Computed values

According to DFT-PBEsol, Sr2Y4Au4ZnAgIn6 (space group Imm2) has a formation energy of -0.65 eV per atom.

At the PET-OMat-S (machine-learned potential) level, Ag$_2$MgSe$_4$Zr (space group I$\bar{4}$) shows a formation energy of -0.78 eV per atom.